Simulation summary

- MgSiO3 (C2/m): HSE06@PBE computed band gap Eg 6.56 eV; vs lab value: MgSiO3 (enstatite, Pbca): band gap 8.8 eV (300 K, normal-incidence specular reflectance)